Simulation summary

When the etch step (*O)2SiF2 + Cl2(g) → (*O)SiClF2 + *OCl (Cl2 breaking the Si-O back bond; once the site has reacted with 1 HF) on a-SiO2 surface with OH coverage of 4.1 nm⁻² (Si site with initial bond lengths Si-F 1.57, 1.58 Å and Si-O 1.61, 1.61 Å, breaking the 1.61 Å bond, 1.45 nm² cell) is calculated with transition-state theory on HSE06-D3(BJ)//r²SCAN+rVV10 with a CCSD(T) cluster correction (remark: r2SCAN+rVV10 missed its lab check on barriers; a lower path may exist; one patch of a glass that a learned potential made; one site of one small amorphous model; the surface is metastable, as it has a lower form), the log10 of the rate of crossing the barrier in s⁻¹ (from the gas at 1 Torr, per free site, 25 °C) is -51.5, the log10 of the rate of crossing the barrier in s⁻¹ (from the gas at 1 Torr, per free site, 250 °C) is -28.5, the log10 of the rate of crossing the barrier in s⁻¹ (from the gas at 1 Torr, per free site, 600 °C) is -16.1, the log10 of the rate constant of crossing the barrier in s⁻¹ (from the adsorbed state, 25 °C) is -46.9, the log10 of the rate constant of crossing the barrier in s⁻¹ (from the adsorbed state, 250 °C) is -21.8 and the log10 of the rate constant of crossing the barrier in s⁻¹ (from the adsorbed state, 600 °C) is -8.5.

We ran DFT (r2SCAN) on an O atom (bonded to 1 In, 1 Ga and 2 Zn; 2.60 Å from the defect) at interstitial H (charge -1; as H on metal; nearest metals Ga at 1.6 Å, In at 2.5 Å, In at 2.8 Å, In at 3.1 Å and Ga at 3.2 Å) in a-InGaZnO4 (remark: not checked against measurements; a learned potential made the glass; usually not the lowest form at this charge; without the cell's charged background, about 0.2 eV higher per unit of positive charge; with the core hole its sign may differ) and found that its initial-state O 1s binding-energy shift (relative to its element's mean in the defect-free film) is -0.04 eV and its initial-state O 1s binding-energy shift (relative to the same atom without the defect) is -0.28 eV.